Calculated properties

When a Zn atom (bonded to 4 O; 3.45 Å from the defect) at an O vacancy (charge 0; the missing O was bonded to 2 In and 2 Zn; nearest metals In at 1.7 Å, Zn at 1.8 Å, In at 2.4 Å, Ga at 3.0 Å and Zn at 3.5 Å) in amorphous-phase InGaZnO<sub>4</sub> is calculated with LAK on r2SCAN geometries (remark: such values missed their lab check; a learned potential made the glass; includes a lasting rearrangement of the glass), the nuclear quadrupole coupling constant C_Q of ⁶⁷Zn is 36.5 MHz.